Computed values

Calculations on a Ta_Os center in pyrite-type osmium disulfide [No. 205] (doped with 12.5% tantalum) with DFT (PBE) yield a net spin magnetisation per cell of 1.094 μB and a maximum atom-resolved spin moment of 0.354 μB.